First-principles data

crystal  case  method  remark  result
clean m-HfO2(-111)  surface Hf atom (bonded to 6 O, and to N of the adsorbate; 0.9 Å below the adsorbate-free surface's top heavy atom; one of 3 alike) beside the adsorbed product of the step Hf(NMe2)4 → Hf(NMe2)3* + NMe2*, adsorbate coverage of 0.76 per nm²  r2SCAN on r2SCAN+rVV10 geometries  the product may have lower forms  Bader charge of Hf (ground state) 2.61 e; Bader charge of Hf (with the core hole, counting its charge) 2.72 e; range of the initial-state Hf 4f7/2 shifts over the like atoms (highest less lowest) 0.27 eV
α-cristobalite SiO2(101) surface with 4.9 single silanol groups per nm²  Hf atom (in C9H24HfN3O3; bonded to 3 N, and to 2 O of the surface) of the adsorbed product of the step O-Hf(NEtMe)3* + O3 → O-Hf(NEtMe)2(NMeCHMe-OOOH)* (earlier: Hf(NEtMe)4 binds at O-H and loses NEtMe as HNEtMe), adsorbate coverage of 0.61 per nm²  r2SCAN on r2SCAN+rVV10 geometries  the product may have lower forms  Bader charge of Hf (ground state) 2.44 e; Bader charge of Hf (with the core hole, counting its charge) 2.47 e; adsorbate's gain of Bader electrons with the core hole (which overstates the charge transfer) 0.20